Sr3SnSe4 [Pm-3m, No. 221] was studied in r2SCAN+rVV10, where its mean atomic volume equals 29.6 Å³ per atom. Within r2SCAN+rVV10, MgHg3O4 [P-1, No. 2] is found to have a mean atomic volume of 14.1 Å³ per atom. In2SiO5 [Immm, No. 71] was studied in r²SCAN, where its mean atomic volume equals 12.0 Å³ per atom. Mn2Sc2S5 [C2/m, No. 12] was studied in r2SCAN+rVV10, where its mean atomic volume equals 19.4 Å³ per atom. InWO3 [P-1, No. 2] was studied in r²SCAN, where its mean atomic volume equals 13.6 Å³ per atom. Within r²SCAN, Mn5Pd3 [Cmmm, No. 65] is found to have a mean atomic volume of 14.7 Å³ per atom. Within r²SCAN, Cu3Zn2O5 [P42/mmc] is found to have a mean atomic volume of 11.2 Å³ per atom. Sc5MgSi [C2/c, No. 15] was studied in r²SCAN, where its mean atomic volume equals 23.1 Å³ per atom.